Simulation summary

| Formula | Case | Theory | Remark | In 3d binding energy relative to the average for indium in the defect-free film [eV] |
|---|---|---|---|---|
| amorphous InGaZnO4 of low density (4.75 g/cm³) | In atom (with a share of the trapped electrons; neighbours O at 2.10, 2.14 and 2.21 Å; nearest metal Zn at 2.63 Å; 4.96 Å from the defect) at interstitial H (charge -1; as a hydroxyl; nearest metals Zn at 2.4 Å, In at 2.7 Å, Ga at 3.0 Å, Zn at 3.4 Å and Zn at 4.0 Å) | HSE06 ΔSCF on r2SCAN geometries | not checked against measurements; a learned potential made the glass; metals trap two of the electrons, and in HSE06 such forms are almost never as stable as charge +1; includes a lasting rearrangement of the glass; without the cell's charged background, about 0.2 eV higher per unit of positive charge | -0.63 |